Calculated properties

Within DFT (r2SCAN), Ca3GeSe2S2 (space group Cc) is found to have an E_f of -1.83 eV/atom. CoAg2O2 (space group R-3m) was studied in r²SCAN+U+rVV10, where its E_f equals -0.69 eV/atom. Within DFT (r2SCAN), Zn18ScLa17Si18 (space group P-6m2) is found to have a maximum atomic magnetic moment μ_max of 0.12 μB, a spontaneous magnetization of 0.03 T and a magnitude of the spin polarisation of the Fermi-level density of states of 2 %. a Nb4PbNa3O12(301) slab (space group Im-3) was studied in DFT (r2SCAN), where its E_surf equals 1.16 J/m^2. Within DFT (r2SCAN), Mo2Al4O9 (space group P-3c1) is found to have a mass density of 5.26 g/cm^3, an energy relative to competing phases of 37 meV atom⁻¹ and an E_coh per atom of 6.21 eV/atom. monoclinic gallium monotelluride (space group C2/m) was studied in hybrid DFT (HSE06), where its calculated band gap equals 1.98 eV. In experiments on it, the band gap is 1.66 eV (298 K). Within r²SCAN+rVV10, Pt2Li (space group P-3m1) is found to have a bulk modulus of 166 GPa. Mn8GdSr7Se8O48 (space group P1) was studied in r²SCAN+U, where its calculated fundamental gap including spin–orbit effects equals 1.37 eV. Ta2Zr3Hf3O6N2S8 (space group P1) was studied in DFT (r2SCAN), where its V/N equals 15.2 Å³ per atom. CsKSH2Se (space group P21/m) was studied in hybrid DFT (HSE06), where its calculated band gap equals 3.90 eV. tellurium(VI) oxide (space group Cmcm) was studied in hybrid DFT (HSE06), where its E_f equals -0.77 eV/atom. When TeO3 (R-3c) is measured, the formation enthalpy is -348 kJ/mol (298 K). Y4CsGe5 (space group Cmcm) was studied in DFT (r2SCAN), where its V/N equals 28.3 Å³ per atom. Within r²SCAN+rVV10, Pb2WMoO8 (space group I-4) is found to have a magnetic moment of 0.00 Bohr magnetons per atom. Within DFT (r2SCAN), GeC2N4 (space group P-4n2) is found to have a V/N of 16.5 Å³ per atom. a manganese monoselenide(10-10) slab (space group P63mc) was studied in r²SCAN+rVV10 (remark: about 0.3 eV less on a face of like energy), where its χ (semilocal DFT) equals 3.99 eV and its ionisation energy I at the semilocal level equals 6.33 eV. Sc6AuNaI12 (space group R-3) was studied in hybrid DFT (HSE06), where its calculated band gap equals 1.20 eV. Within DFT (r2SCAN), Hf4SbN4Te (space group P-3m1) is found to have a magnetic moment of 0.00 Bohr magnetons per atom. an IrV7(001) slab (space group I4/mmm) was studied in DFT (r2SCAN), where its E_surf equals 3.17 J/m^2. BeRh3Y (space group Pm-3m) was studied in DFT (r2SCAN), where its V/N equals 15.1 Å³ per atom. Within DFT (r2SCAN), NbNaRb2F6 (space group P21/c) is found to have a V/N of 16.2 Å³ per atom. Mn2WVSi8 (space group Pmmm) was studied in DFT (r2SCAN), where its magnetic moment equals 0.00 Bohr magnetons per atom. a CoCaSi2(0001) slab (space group R-3m) (alternative slab cut) was studied in DFT (r2SCAN), where its E_surf equals 1.27 J/m^2. CuY2O4 (space group Cmce) was studied in r²SCAN+U, where its maximum atomic magnetic moment μ_max equals 0.57 μB, its spontaneous magnetization equals 0.00 T and its energy advantage of parallel spin alignment over the best alternative arrangement equals -157 meV per magnetic atom. Within DFT (r2SCAN), RhZn5Hg12O18 (space group Cm) is found to have a mass density of 9.41 g/cm^3, an energy relative to competing phases of 156 meV atom⁻¹, an E_coh per atom of 2.55 eV/atom and an electronic DOS g(EF) of 0.09 per eV per atom. Within DFT (r2SCAN), the (100) surface of Sc3BO6 (space group Pnma) is found to have an E_surf of 1.49 J/m^2. a lanthanum monosilicate(20-1) slab (space group C2/c) was studied in DFT (r2SCAN), where its χ (semilocal DFT) equals 1.11 eV and its ionisation energy I at the semilocal level equals 6.24 eV. Al7Ti3 (space group P-4m2) was studied in DFT (r2SCAN), where its V/N equals 15.6 Å³ per atom. Within DFT (r2SCAN), Sc4KGeAs2Te2 (space group R-3m) is found to have a bulk modulus of 58 GPa. Within DFT (r2SCAN), NpLa2O6 (space group Fddd) is found to have a maximum atomic magnetic moment μ_max of 1.00 μB, a spontaneous magnetization of 0.00 T and an energy advantage of parallel spin alignment over the best alternative arrangement of -3 meV per magnetic atom. Within r²SCAN+rVV10, ThCs2Cl4F2 (space group C2/m) is found to have a V/N of 29.8 Å³ per atom. Ba3LaCu4OSe4F3 (space group P-1) was studied in DFT (r2SCAN), where its bulk modulus equals 62 GPa. Within DFT (r2SCAN), CaLiNaI4 (space group P4122) is found to have a mass density of 3.67 g/cm^3, an energy relative to competing phases of 12 meV atom⁻¹ and an E_coh per atom of 3.00 eV/atom.